Simulation summary

crystal; space group; method; calculated smallest direct gap [eV]
ordered In0.2Ga0.8Sb; No. 8; r2SCAN meta-GGA; 0.224
Al3B5N8; C2; HSE06@PBE; 4.354